DFT results

Q: What does r2SCAN+rVV10 give for the reaction In-O-H* + Zr(NMe2)4 → In-O-Zr(NMe2)3* + HNMe2 (next cycle's ligand exchange; following O-H* + InMe3 → O-InMe2* + CH4 and then O-InMe2* + H2O → O-InMe(OH)* + CH4 and then O-InMe(OH)* + H2O → O-In(OH)2* + CH4; the grafted In is bonded to one O and one OH of the surface) on (101) face of α-cristobalite (SiO₂) bearing 4.9 single silanols (≡Si–OH) per square nanometre (1.63 nm² cell) (remark: the starting surface has a lower form)?
A: The ZPE contribution to Ea (from the adsorbed state) is -0.04 eV, the zero-point energy correction to the transition-state energy relative to the separated reactants is -0.05 eV, the zero-point correction to the adsorption energy of the unreacted molecule is 0.00 eV and the zero-point energy correction to the reaction energy (separated reactants to separated products) is 0.04 eV.